Simulation summary

| compound | method | remark | thermochemical threshold energy at 0 K [eV] |
|---|---|---|---|
| gas-phase dissociative ionization e⁻ + ZrCp(OH)3 → ZrCp(OH)2 + OH⁺ + 2 e⁻ | B2GP-PLYP-D3(BJ)//ωB97X-D3(BJ) | not checked against measurements | 17.99 |
| the gas-phase dissociative ionization e⁻ + Cu(CO)2 → Cu(CO)⁺ + CO + 2 e⁻ | r²SCAN-D4//ωB97X-D3(BJ) | not checked against measurements | 8.67 |
| gas-phase dissociative electron attachment e⁻ + YCl2(NHMe) → YCl2 + NHMe⁻ | r²SCAN-D4//ωB97X-D3(BJ) | not checked against measurements | 3.59 |
| gas-phase DI channel e⁻ + NbH4 → 2e⁻ + NbH3⁺ + H | PBE0-D3(BJ)//ωB97X-D3(BJ) | not checked against measurements | 10.69 |
| the gas-phase dissociative ionization e⁻ + GeCl3(OH) → GeCl3 + OH⁺ + 2 e⁻ | PBE0-D3(BJ)//ωB97X-D3(BJ) | not checked against measurements | 16.93 |
| gas-phase DI channel e⁻ + CoI(CO) → 2e⁻ + Co(CO)⁺ + I | ωB97M-V//ωB97X-D3(BJ) | not checked against measurements | 10.08 |
| dissociative electron ionisation of an isolated GaHF molecule giving neutral GaF, H⁺ and 2 outgoing electrons | ωB97M-V//ωB97X-D3(BJ) | not checked against measurements | 14.24 |
| GaH2⁻ + I dissociation channel of electron attachment to an isolated GaH2I molecule | CCSD(T)//ωB97X-D3(BJ) | not checked against measurements | 2.06 |
| gas-phase dissociative ionization e⁻ + SnPhCl3 → SnCl3 + Ph⁺ + 2 e⁻ | r²SCAN-D4//ωB97X-D3(BJ) | not checked against measurements | 11.18 |
| the gas-phase dissociative ionization e⁻ + Si(NEt2) → Si + NEt2⁺ (rearranged) + 2 e⁻ | CCSD(T)//ωB97X-D3(BJ) | not checked against measurements | 9.02 |
| dissociative electron capture by gaseous SiOClBr to give SiOCl + Br⁻ | CCSD(T)//ωB97X-D3(BJ) | not checked against measurements | 0.32 |
| gas-phase dissociative electron attachment e⁻ + AgCl(PMe3) → Ag(PMe3) + Cl⁻ | PBE0-D3(BJ)//ωB97X-D3(BJ) | not checked against measurements | 0.98 |